Computed values

With r²SCAN with a full core hole, we obtain for the O atom (of those within 4 Å) whose 1s level changes most at an O vacancy (charge +2) in a-In–Ga–Zn–O with cation ratio In:Ga:Zn = 1:3:2 (remark: such values missed their lab check; a learned potential made the glass; some sites include a lasting rearrangement of the glass) a shift of the onset of the O K-edge absorption (relative to the same atom without the defect, mean over the 5 sites where it's bonded to 1 In and 2 Ga) of -0.28 eV, a shift of the onset of the O K-edge absorption (relative to the same atom without the defect, mean over the 6 sites where it's bonded to 1 In, 2 Ga and 1 Zn) of 0.24 eV, a shift of the onset of the O K-edge absorption (relative to the same atom without the defect, mean over the 3 sites where it's bonded to 1 In, 1 Ga and 1 Zn) of -0.73 eV and a shift of the onset of the O K-edge absorption (relative to the same atom without the defect, mean over the 3 sites where it's bonded to 1 In, 1 Ga and 2 Zn) of 0.03 eV.
Calculations on an O atom (neighbours Ga at 1.89 Å (which has 4 O), Ga at 1.93 Å (4 O), Ga at 1.98 Å (4 O); 2.02 Å from the defect) at an O vacancy (charge +2; the missing O was bonded to 3 Ga; nearest metals Ga at 2.3 Å, Ga at 2.3 Å, Ga at 2.5 Å, Ga at 3.1 Å and Ga at 3.1 Å) in Ga2O3 in the amorphous state with r²SCAN with a full core hole (remark: such values missed their lab check; a learned potential made the glass) yield a shift of the onset of the O K-edge absorption (relative to the same atom without the defect) of 0.41 eV and a shift of the centroid of the O K-edge absorption (relative to the same atom without the defect) of -0.45 eV.
With LAK with a full core hole on r²SCAN geometries, we obtain for an O atom (neighbours Ga at 1.91 Å (which has 4 O), Ga at 1.93 Å (4 O), Ga at 2.00 Å (4 O); 2.1 Å from the defect) at an O vacancy (charge +2; the missing O was bonded to 3 Ga; nearest metals Ga at 1.9 Å, Ga at 2.8 Å, Ga at 2.9 Å, Ga at 3.1 Å and Ga at 3.6 Å) in amorphous Ga-Zn oxide (Ga:Zn = 5:1) (remark: such values missed their lab check; a learned potential made the glass; includes a lasting rearrangement of the glass) a shift of the onset of the O K-edge absorption (relative to the same atom without the defect) of 1.07 eV and a shift of the centroid of the O K-edge absorption (relative to the same atom without the defect) of -0.05 eV.
Calculations on an O atom (neighbours Zn at 2.06 Å (which has 4 O), In at 2.14 Å (6 O), In at 2.20 Å (5 O), In at 2.22 Å (5 O); 2.68 Å from the defect) at an O vacancy (charge +2; the missing O was bonded to 2 In and 2 Zn; nearest metals Zn at 2.2 Å, In at 2.5 Å, Zn at 2.6 Å, In at 2.7 Å and Zn at 3.6 Å) in a-In–Ga–Zn–O with cation ratio In:Ga:Zn = 3:1:1 with LAK with a full core hole on r²SCAN geometries (remark: such values missed their lab check; a learned potential made the glass) yield a shift of the onset of the O K-edge absorption (relative to the same atom without the defect) of -0.32 eV and a shift of the centroid of the O K-edge absorption (relative to the same atom without the defect) of -0.14 eV.
With r²SCAN with a full core hole, we obtain for an O atom (neighbours Ga at 1.88 Å (which has 4 O), Ga at 1.95 Å (3 O), Zn at 2.01 Å (5 O), In at 2.32 Å (5 O); 2.52 Å from the defect) at an O vacancy (charge 0; the missing O was bonded to 2 In, 1 Ga and 1 Zn; nearest metals Zn at 1.5 Å, Ga at 1.7 Å, In at 2.2 Å, In at 2.7 Å and In at 3.2 Å) in a-In–Ga–Zn–O with cation ratio In:Ga:Zn = 3:2:1 (remark: such values missed their lab check; a learned potential made the glass) a shift of the onset of the O K-edge absorption (relative to the same atom without the defect) of -0.66 eV and a shift of the centroid of the O K-edge absorption (relative to the same atom without the defect) of -0.26 eV.
Calculations on an O atom (of a hydroxyl; neighbours In at 2.14 Å (which has 5 O), In at 2.17 Å (6 O); H at 0.966 Å; 0.97 Å from the defect) at interstitial H (charge +1; as a hydroxyl; nearest metals In at 2.8 Å, Zn at 2.8 Å, In at 2.9 Å, Ga at 3.4 Å and In at 3.7 Å) in a-In–Ga–Zn–O with cation ratio In:Ga:Zn = 10:1:1 with r²SCAN with half a core hole (remark: such values missed their lab check; a learned potential made the glass; includes a lasting rearrangement of the glass) yield a shift of the onset of the O K-edge absorption (relative to the same atom without the defect) of 1.55 eV and a shift of the centroid of the O K-edge absorption (relative to the same atom without the defect) of 1.40 eV.
With LAK with a full core hole on r²SCAN geometries, we obtain for an O atom (of a hydroxyl; neighbours Ga at 1.93 Å (which has 4 O), In at 2.35 Å (6 O); H at 0.975 Å; 0.97 Å from the defect) at interstitial H (charge +1; as a hydroxyl; nearest metals Ga at 2.4 Å, In at 2.6 Å, In at 2.8 Å, Zn at 2.9 Å and Ga at 3.1 Å) in a-InGaZnO4 (cooling rate 270 K/ps) (remark: such values missed their lab check; a learned potential made the glass) a shift of the onset of the O K-edge absorption (relative to the same atom without the defect) of 2.13 eV and a shift of the centroid of the O K-edge absorption (relative to the same atom without the defect) of 1.16 eV.
With LAK with a full core hole on r²SCAN geometries, we obtain for an O atom (neighbours Ga at 1.79 Å (which has 4 O), In at 2.13 Å (5 O), In at 2.17 Å (4 O); 2.68 Å from the defect) at an O vacancy (charge 0; the missing O was bonded to 1 In, 2 Ga and 1 Zn; nearest metals Ga at 1.5 Å, In at 1.9 Å, Zn at 2.0 Å, Ga at 2.4 Å and In at 3.2 Å) in a-In–Ga–Zn–O with cation ratio In:Ga:Zn = 2:1:3 (remark: such values missed their lab check; a learned potential made the glass) a shift of the onset of the O K-edge absorption (relative to the same atom without the defect) of -0.08 eV and a shift of the centroid of the O K-edge absorption (relative to the same atom without the defect) of -0.37 eV.
With r²SCAN with a full core hole, we obtain for an O atom (neighbours In at 2.18 Å (which has 5 O), In at 2.26 Å (5 O), In at 2.31 Å (6 O), In at 2.35 Å (5 O); 2.15 Å from the defect) at an O vacancy (charge +2; the missing O was bonded to 2 In and 1 Zn; nearest metals Zn at 1.9 Å, In at 1.9 Å, In at 2.3 Å, In at 3.1 Å and In at 3.2 Å) in a-In–Ga–Zn–O with cation ratio In:Ga:Zn = 4:1:1 (remark: such values missed their lab check; a learned potential made the glass) a shift of the onset of the O K-edge absorption (relative to the same atom without the defect) of 0.00 eV and a shift of the centroid of the O K-edge absorption (relative to the same atom without the defect) of -0.30 eV.
With r²SCAN with a full core hole, we obtain for an O atom (neighbours Ga at 1.89 Å (which has 4 O), Ga at 1.97 Å (4 O), In at 2.20 Å (5 O); 1.97 Å from the defect) at an O vacancy (charge +2; the missing O was bonded to 1 In and 2 Ga; nearest metals Ga at 2.0 Å, In at 2.0 Å, Ga at 3.0 Å, Ga at 3.1 Å and Ga at 3.5 Å) in a-In–Ga–Zn–O with cation ratio In:Ga:Zn = 2:3:1 (remark: such values missed their lab check; a learned potential made the glass) a shift of the onset of the O K-edge absorption (relative to the same atom without the defect) of -0.32 eV and a shift of the centroid of the O K-edge absorption (relative to the same atom without the defect) of -0.21 eV.
With r²SCAN with a full core hole, we obtain for an O atom (of a hydroxyl; neighbours Zn at 1.98 Å (which has 4 O), Zn at 2.00 Å (4 O), Zn at 2.13 Å (4 O); H at 0.968 Å; 0.97 Å from the defect) at interstitial H (charge +1; as a hydroxyl; nearest metals Zn at 2.5 Å, Zn at 2.5 Å, Zn at 2.6 Å, Zn at 2.7 Å and Zn at 2.8 Å) in In-Zn-O in the amorphous phase (In:Zn at. ratio 1:5) (remark: such values missed their lab check; a learned potential made the glass; includes a lasting rearrangement of the glass) a shift of the onset of the O K-edge absorption (relative to the same atom without the defect) of 1.11 eV and a shift of the centroid of the O K-edge absorption (relative to the same atom without the defect) of 1.11 eV.
With r²SCAN with a full core hole, we obtain for an O atom (neighbours Ga at 1.85 Å (which has 4 O), In at 2.06 Å (4 O), Zn at 2.06 Å (4 O); 3.37 Å from the defect) at an O vacancy (charge +2; the missing O was bonded to 1 In, 1 Ga and 1 Zn; nearest metals Ga at 2.0 Å, Zn at 2.3 Å, In at 2.8 Å, Ga at 3.1 Å and Zn at 3.1 Å) in a-In–Ga–Zn–O with cation ratio In:Ga:Zn = 1:4:1 (remark: such values missed their lab check; a learned potential made the glass; includes a lasting rearrangement of the glass) a shift of the onset of the O K-edge absorption (relative to the same atom without the defect) of -0.21 eV and a shift of the centroid of the O K-edge absorption (relative to the same atom without the defect) of -0.38 eV.
Calculations on an O atom (of a hydroxyl; neighbours Ga at 1.91 Å (which has 5 O), Zn at 1.94 Å (4 O); H at 0.975 Å; 0.97 Å from the defect) at interstitial H (charge +1; as a hydroxyl; nearest metals Zn at 2.3 Å, Ga at 2.4 Å, Ga at 2.9 Å, Zn at 3.0 Å and Ga at 3.1 Å) in Ga-Zn-O in the amorphous phase (Ga:Zn at. ratio 2:1) with LAK with a full core hole on r²SCAN geometries (remark: such values missed their lab check; a learned potential made the glass; includes a lasting rearrangement of the glass) yield a shift of the onset of the O K-edge absorption (relative to the same atom without the defect) of 1.92 eV and a shift of the centroid of the O K-edge absorption (relative to the same atom without the defect) of 0.79 eV.
Calculations on an O atom (neighbours In at 2.04 Å (which has 4 O), In at 2.10 Å (5 O), In at 2.34 Å (5 O), In at 2.47 Å (6 O); 2.39 Å from the defect) at an O vacancy (charge +2; the missing O was bonded to 3 In and 1 Zn; nearest metals In at 2.3 Å, In at 2.3 Å, In at 2.6 Å, Zn at 2.7 Å and In at 3.3 Å) in In-Zn-O in the amorphous phase (In:Zn at. ratio 2:1) with LAK with a full core hole on r²SCAN geometries (remark: such values missed their lab check; a learned potential made the glass; includes a lasting rearrangement of the glass) yield a shift of the onset of the O K-edge absorption (relative to the same atom without the defect) of -0.17 eV and a shift of the centroid of the O K-edge absorption (relative to the same atom without the defect) of -0.28 eV.
With r²SCAN with half a core hole, we obtain for an O atom (neighbours Ga at 1.81 Å (which has 4 O), Ga at 1.92 Å (3 O), In at 2.12 Å (5 O); 2.17 Å from the defect) at an O vacancy (charge 0; the missing O was bonded to 4 Ga; nearest metals Ga at 1.3 Å, Ga at 1.6 Å, Ga at 2.3 Å, Ga at 2.3 Å and Ga at 3.4 Å) in In-Ga-O in the amorphous phase (In:Ga at. ratio 1:5) (remark: such values missed their lab check; a learned potential made the glass) a shift of the onset of the O K-edge absorption (relative to the same atom without the defect) of -0.01 eV and a shift of the centroid of the O K-edge absorption (relative to the same atom without the defect) of -0.70 eV.
Calculations on an O atom (neighbours Ga at 1.93 Å (which has 6 O), Ga at 2.02 Å (5 O), In at 2.22 Å (6 O), In at 2.23 Å (6 O); 3.0 Å from the defect) at an O vacancy (charge +2; the missing O was bonded to 2 In and 1 Ga; nearest metals Ga at 2.0 Å, In at 2.2 Å, In at 2.6 Å, In at 3.0 Å and Ga at 3.4 Å) in In-Ga-O in the amorphous phase (In:Ga at. ratio 2:1) with r²SCAN with half a core hole (remark: such values missed their lab check; a learned potential made the glass) yield a shift of the onset of the O K-edge absorption (relative to the same atom without the defect) of -0.29 eV and a shift of the centroid of the O K-edge absorption (relative to the same atom without the defect) of 0.23 eV.
With LAK with a full core hole on r²SCAN geometries, we obtain for an O atom (neighbours Ga at 1.84 Å (which has 4 O), Ga at 1.88 Å (3 O), In at 2.17 Å (6 O); 2.49 Å from the defect) at an O vacancy (charge 0; the missing O was bonded to 1 In and 2 Ga; nearest metals Ga at 1.5 Å, In at 1.6 Å, Ga at 2.6 Å, Ga at 3.3 Å and In at 3.4 Å) in In-Ga-O in the amorphous phase (In:Ga at. ratio 1:1) (remark: such values missed their lab check; a learned potential made the glass) a shift of the onset of the O K-edge absorption (relative to the same atom without the defect) of -0.32 eV and a shift of the centroid of the O K-edge absorption (relative to the same atom without the defect) of -0.19 eV.
Calculations on an O atom (neighbours Ga at 1.82 Å (which has 4 O), Ga at 1.88 Å (4 O), Zn at 2.03 Å (5 O); 3.13 Å from the defect) at an O vacancy (charge 0; the missing O was bonded to 2 Ga and 1 Zn; nearest metals Ga at 1.6 Å, Ga at 1.9 Å, Zn at 2.6 Å, Ga at 3.0 Å and Ga at 3.1 Å) in a-In–Ga–Zn–O with cation ratio In:Ga:Zn = 1:2:1 with r²SCAN with half a core hole (remark: such values missed their lab check; a learned potential made the glass) yield a shift of the onset of the O K-edge absorption (relative to the same atom without the defect) of -0.53 eV and a shift of the centroid of the O K-edge absorption (relative to the same atom without the defect) of 0.15 eV.
Calculations on an O atom (neighbours Ga at 1.84 Å (which has 4 O), Ga at 1.91 Å (4 O), Ga at 1.94 Å (3 O); 2.43 Å from the defect) at an O vacancy (charge 0; the missing O was bonded to 2 In and 1 Ga; nearest metals Ga at 1.4 Å, In at 2.1 Å, In at 2.5 Å, Ga at 2.9 Å and Ga at 3.3 Å) in In-Ga-O in the amorphous phase (In:Ga at. ratio 1:2) with r²SCAN with a full core hole (remark: such values missed their lab check; a learned potential made the glass) yield a shift of the onset of the O K-edge absorption (relative to the same atom without the defect) of 0.35 eV and a shift of the centroid of the O K-edge absorption (relative to the same atom without the defect) of -0.18 eV.
With LAK with a full core hole on r²SCAN geometries, we obtain for an O atom (of a hydroxyl; neighbours Ga at 1.87 Å (which has 4 O), In at 2.16 Å (5 O); H at 1.006 Å; 1.01 Å from the defect) at interstitial H (charge +1; as a hydroxyl; nearest metals Ga at 2.5 Å, Zn at 2.6 Å, Ga at 2.7 Å, In at 2.7 Å and In at 2.8 Å) in amorphous In-Ga-Zn oxide (In:Ga:Zn = 1:1:2) (remark: such values missed their lab check; a learned potential made the glass; includes a lasting rearrangement of the glass) a shift of the onset of the O K-edge absorption (relative to the same atom without the defect) of 1.61 eV and a shift of the centroid of the O K-edge absorption (relative to the same atom without the defect) of 1.25 eV.
With r²SCAN with a full core hole, we obtain for an O atom (neighbours Ga at 1.96 Å (which has 4 O), Ga at 1.97 Å (4 O), In at 2.17 Å (4 O); 2.24 Å from the defect) at an O vacancy (charge +2; the missing O was bonded to 3 In and 1 Ga; nearest metals Ga at 2.0 Å, In at 2.3 Å, In at 2.7 Å, In at 2.8 Å and In at 3.1 Å) in In-Ga-O in the amorphous phase (In:Ga at. ratio 3:1) (remark: such values missed their lab check; a learned potential made the glass) a shift of the onset of the O K-edge absorption (relative to the same atom without the defect) of 0.37 eV and a shift of the centroid of the O K-edge absorption (relative to the same atom without the defect) of 0.11 eV.
With r²SCAN with half a core hole, we obtain for an O atom (neighbours Zn at 1.85 Å (which has 3 O), Zn at 1.89 Å (4 O), Zn at 1.89 Å (4 O); 3.74 Å from the defect) at an O vacancy (charge 0; the missing O was bonded to 1 In and 3 Zn; nearest metals Zn at 1.8 Å, Zn at 1.9 Å, In at 2.2 Å, Zn at 2.8 Å and Zn at 3.4 Å) in amorphous In-Zn oxide (In:Zn = 1:3) (remark: such values missed their lab check; a learned potential made the glass) a shift of the onset of the O K-edge absorption (relative to the same atom without the defect) of -0.20 eV and a shift of the centroid of the O K-edge absorption (relative to the same atom without the defect) of 0.01 eV.
Calculations on an O atom (of a hydroxyl; neighbours Ga at 1.98 Å (which has 4 O), In at 2.24 Å (5 O), In at 2.31 Å (6 O); H at 1.031 Å; 1.03 Å from the defect) at interstitial H (charge +1; as a hydroxyl; nearest metals In at 2.6 Å, In at 2.7 Å, Ga at 2.7 Å, In at 2.8 Å and In at 3.0 Å) in amorphous In-Ga-Zn oxide (In:Ga:Zn = 2:1:2) with LAK with a full core hole on r²SCAN geometries (remark: such values missed their lab check; a learned potential made the glass) yield a shift of the onset of the O K-edge absorption (relative to the same atom without the defect) of 1.51 eV and a shift of the centroid of the O K-edge absorption (relative to the same atom without the defect) of 1.12 eV.
With LAK with a full core hole on r²SCAN geometries, we obtain for an O atom (neighbours Zn at 2.02 Å (which has 5 O), In at 2.17 Å (5 O), In at 2.18 Å (5 O), Zn at 2.29 Å (4 O); 2.66 Å from the defect) at an O vacancy (charge 0; the missing O was bonded to 2 In and 2 Zn; nearest metals In at 1.7 Å, In at 2.0 Å, Zn at 2.1 Å, Zn at 2.5 Å and In at 3.6 Å) in In-Zn-O in the amorphous phase (In:Zn at. ratio 1:1) (remark: such values missed their lab check; a learned potential made the glass) a shift of the onset of the O K-edge absorption (relative to the same atom without the defect) of -0.12 eV and a shift of the centroid of the O K-edge absorption (relative to the same atom without the defect) of -0.18 eV.
With r²SCAN with a full core hole, we obtain for an O atom (neighbours In at 2.09 Å (which has 4 O), In at 2.13 Å (4 O), In at 2.26 Å (6 O), In at 2.34 Å (6 O); 2.61 Å from the defect) at an O vacancy (charge +2; the missing O was bonded to 3 In and 1 Zn; nearest metals Zn at 2.5 Å, In at 2.6 Å, In at 2.7 Å, In at 2.7 Å and In at 3.0 Å) in In-Zn-O in the amorphous phase (In:Zn at. ratio 5:1) (remark: such values missed their lab check; a learned potential made the glass) a shift of the onset of the O K-edge absorption (relative to the same atom without the defect) of -0.39 eV and a shift of the centroid of the O K-edge absorption (relative to the same atom without the defect) of -0.16 eV.
Calculations on an O atom (neighbours Zn at 1.97 Å (which has 4 O), Zn at 2.03 Å (4 O), In at 2.11 Å (5 O), In at 2.31 Å (6 O); 2.23 Å from the defect) at an O vacancy (charge +2; the missing O was bonded to 2 In and 2 Zn; nearest metals Zn at 1.7 Å, In at 2.2 Å, In at 2.3 Å, Zn at 2.9 Å and Zn at 3.2 Å) in In-Zn-O in the amorphous phase (In:Zn at. ratio 1:2) with r²SCAN with a full core hole (remark: such values missed their lab check; a learned potential made the glass) yield a shift of the onset of the O K-edge absorption (relative to the same atom without the defect) of -0.09 eV and a shift of the centroid of the O K-edge absorption (relative to the same atom without the defect) of -0.16 eV.
Calculations on the O atom (of those within 4 Å) whose 1s level changes most at an O vacancy (charge 0) in a-In–Ga–Zn–O with cation ratio In:Ga:Zn = 5:1:6 with LAK with a full core hole on r²SCAN geometries (remark: such values missed their lab check; a learned potential made the glass; some sites may ionize in a larger cell; some sites include a lasting rearrangement of the glass) yield a shift of the onset of the O K-edge absorption (relative to the same atom without the defect, mean over the 3 sites where it's bonded to 1 Ga and 3 Zn) of -0.25 eV, a shift of the onset of the O K-edge absorption (relative to the same atom without the defect, mean over the 3 sites where it's bonded to 2 In, 1 Ga and 1 Zn) of -0.33 eV, a shift of the onset of the O K-edge absorption (relative to the same atom without the defect, mean over the 5 sites where it's bonded to 1 In and 3 Zn) of -0.08 eV, a shift of the centroid of the O K-edge absorption (relative to the same atom without the defect, mean over 26 sites) of -0.01 eV, a shift of the centroid of the O K-edge absorption (relative to the same atom without the defect, lowest of 26 sites) of -0.44 eV and a shift of the centroid of the O K-edge absorption (relative to the same atom without the defect, highest of 26 sites) of 0.34 eV.
With r²SCAN with a full core hole, we obtain for an O atom (neighbours Zn at 1.98 Å (which has 4 O), Zn at 2.04 Å (4 O), In at 2.18 Å (5 O), In at 2.26 Å (5 O); 2.41 Å from the defect) at an O vacancy (charge +2; the missing O was bonded to 2 In and 1 Zn; nearest metals Zn at 2.2 Å, In at 2.6 Å, In at 2.6 Å, Zn at 2.9 Å and In at 3.1 Å) in a-In–Ga–Zn–O with cation ratio In:Ga:Zn = 3:1:2 (remark: such values missed their lab check; a learned potential made the glass) a shift of the onset of the O K-edge absorption (relative to the same atom without the defect) of 0.20 eV and a shift of the centroid of the O K-edge absorption (relative to the same atom without the defect) of -0.17 eV.
Calculations on an O atom (neighbours Zn at 1.97 Å (which has 4 O), Zn at 1.97 Å (4 O), Zn at 1.98 Å (4 O), Zn at 2.25 Å (4 O); 2.31 Å from the defect) at an O vacancy (charge 0; the missing O was bonded to 4 Zn; nearest metals Zn at 1.7 Å, Zn at 1.8 Å, Zn at 2.0 Å, Zn at 3.1 Å and Zn at 3.3 Å) in Ga-Zn-O in the amorphous phase (Ga:Zn at. ratio 1:2) with r²SCAN with a full core hole (remark: such values missed their lab check; a learned potential made the glass) yield a shift of the onset of the O K-edge absorption (relative to the same atom without the defect) of -0.06 eV and a shift of the centroid of the O K-edge absorption (relative to the same atom without the defect) of -0.13 eV.